Computed values

| compound | space group | case | theory | remark | E_form [eV per atom] | measured |
|---|---|---|---|---|---|---|
| YRhGa | Pnma | - | SG4 | doubtful: it includes the strain energy of another functional's geometry | -0.9 | - |
| cubic Sc₅AgSe₈ | F4̄3m | - | HSE06 | - | -1.7 | - |
| monoclinic Hf₄NbS₁₀ | C2/m | two-dimensional crystal, 1 ML | r2SCAN+D3(BJ) | - | -1.7 | - |
| hexagonal CoCu₃ | P6̄m2 | - | AM05 | doubtful: it includes the strain energy of another functional's geometry | 0.1 | - |
| trigonal La₂PbI₂ | P3̄m1 | - | HSE06+D3(BJ) | doubtful: it includes the strain energy of another functional's geometry | -1.5 | - |
| tetragonal CrFe₂Rh | I4/mmm | - | r2SCAN-L | doubtful: it includes the strain energy of another functional's geometry | 0.1 | - |
| monoclinic Y₂Pt₆Al | C2/m | - | r2SCAN | - | -1.2 | - |
| ScTiCo2 | Fm-3m | - | PBEsol | - | -0.4 | - |
| monoclinic V₅Ru₂ | C2/m | - | PBEsol | - | -0.3 | - |
| monoclinic CsTaSBr₄ | C2 | - | vdW-DF-cx | doubtful: it includes the strain energy of another functional's geometry | -1.5 | - |
| PrFeSi | P4/nmm | - | PBEsol | - | -0.6 | - |
| tetragonal Sc₂AlSi₂ | P4/mbm | - | r2SCAN | - | -0.7 | - |
| orthorhombic Ir₂PbGe | Pmc2₁ | - | r2SCAN-L | doubtful: it includes the strain energy of another functional's geometry | 0.1 | - |
| C14 Laves phase ScTc₂ | - | - | r2SCAN | - | -0.3 | - |
| triclinic Al₃GaGe₄O₁₄ | P1 | - | PBEsol | - | -2.2 | - |
| rhombohedral Mg₃HgTe₃Se | R3m | - | mBEEF | - | -0.9 | - |
| tetragonal YPt₂Cu₂ | I4/mmm | - | PBEsol | - | -0.5 | - |
| orthorhombic IrRu₃O₈ | Immm | - | r2SCAN+rVV10 | - | -1.2 | - |
| orthorhombic Hf₆MnVN₂ | Amm2 | - | SevenNet-0 (machine-learned potential) | - | -0.8 | - |
| rhombohedral HfZr₃Se₄H₈ | R3m | - | RPA@r2SCAN | - | -0.9 | - |
| monoclinic KAs₂ | C2/m | - | r2SCAN | - | -0.5 | KAs2 (phase not stated): formation enthalpy -127.2 kJ/mol, or -0.4394 eV/atom (298 K) |
| tetragonal Mo₂Pd₃ | I4/mmm | - | MACE-MPA-0 (machine-learned potential) | - | -0.1 | - |
| monoclinic CoCu₃Sn₆ | P2₁/c | - | optPBE-vdW | doubtful: it includes the strain energy of another functional's geometry | 0.1 | - |
| tetragonal Hf₄Cu₃AgGe₈ | I4̄2m | - | PBEsol | - | -0.4 | - |